{"compound": "TiCoNiGa", "space_group": "F4̄3m, #216", "method": "DFT-r2SCAN", "N(EF) [per eV per atom]": 0.21}
{"compound": "KMgAsI₆", "space_group": "P312, #149", "method": "r2SCAN+rVV10", "electric field gradient Vzz at K [×10²¹ V/m²]": -0.58, "EFG asymmetry (K)": 0.00, "K quadrupolar coupling magnitude [MHz]": 0.845, "maximum potassium nuclear quadrupole resonance (NQR) frequency [MHz]": 0.422, "electric field gradient Vzz at Mg [×10²¹ V/m²]": 0.012, "EFG asymmetry (Mg)": 0.00}
{"compound": "Sr₃OTe₂", "space_group": "C2/c, #15", "method": "r2SCAN+rVV10", "energy separation between the two highest valence bands [eV]": 0.00}
{"compound": "Rb2CuVBr6", "space_group": "P-3m1", "method": "r2SCAN+U+rVV10", "electric field gradient Vzz at Br [×10²¹ V/m²]": 16.3, "EFG asymmetry (Br)": 0.94, "Br quadrupolar coupling magnitude [MHz]": 121, "maximum bromine nuclear quadrupole resonance (NQR) frequency [MHz]": 69.1}
{"compound": "C₃H₈NaO₆P", "space_group": "P2₁/c, #14", "method": "r2SCAN+rVV10", "elastic tensor component C44 [GPa]": 21.2, "elastic tensor component C55 [GPa]": 10.8, "elastic tensor component C66 [GPa]": 14.1, "elastic tensor component C15 [GPa]": -2.6, "elastic tensor component C25 [GPa]": 3.1, "elastic tensor component C35 [GPa]": -8.7}
{"compound": "Ac₂Pt₃GaSi₄", "space_group": "P4̄m2, #115", "method": "DFT-r2SCAN", "imaginary dielectric function ε2 (interband only) at 3 eV": 12, "imaginary dielectric function ε2 (interband only) at 5 eV": 8.8}
{"compound": "LaCu₂Al₄", "space_group": "Pnma, #62", "method": "DFT-r2SCAN", "5d-projected electron count per La site in the occupied bands": 2.4, "barycentre of the filled part of the La 5d band referenced to the Fermi energy [eV]": -2.14, "4f-projected electron count per La site in the occupied bands": 0.1, "barycentre of the filled part of the La 4f band referenced to the Fermi energy [eV]": -1.63, "3d-projected electron count per Cu site in the occupied bands": 9.7, "barycentre of the filled part of the Cu 3d band referenced to the Fermi energy [eV]": -3.95}
{"compound": "Ti₂IrAu₂", "space_group": "Cmmm, #65", "method": "DFT-r2SCAN", "logarithmic volume derivative of the magnetic moment": 1.12, "bulk modulus under hydrostatic loading [GPa]": 163}
{"compound": "YRhIn2", "space_group": "Cmcm", "method": "DFT-r2SCAN", "R at λ = 450 nm [%]": 51, "R at λ = 550 nm [%]": 46, "R at λ = 633 nm [%]": 51, "R at λ = 650 nm [%]": 53}
{"compound": "La₆RuRhIn₂", "space_group": "R3̄, #148", "system": "Ru-99 Mossbauer data", "method": "DFT-r2SCAN", "δIS (Ru, rel. to Ru metal) [mm/s]": 0.38, "ruthenium nuclear quadrupole coupling e²Qq [mm/s]": 0.07, "electric field gradient Vzz at Ru [×10²¹ V/m²]": 0.92, "EFG asymmetry (Ru)": 0.00}
{"compound": "Ca₃Cu₂Ge₃", "space_group": "Cmcm, #63", "method": "DFT-r2SCAN", "N(EF) [per eV per atom]": 0.37}
{"compound": "Ni₇Rh₂Cu", "space_group": "P1̄, #2", "method": "DFT-r2SCAN", "magnetic moment on the rhodium atom [μB]": 0.74, "magnetic moment on the copper atom [μB]": 0.06}